First-principles data

MoO(C2H5)F3(ads) → MoO(C2H4)F3(ads) + H(ads) on the Mo(110) surface by rev-vdW-DF2 (remark: this method puts whole depositions too far uphill) -> reaction energy relative to isolated adsorbed species, without coadsorbate interactions -0.69 eV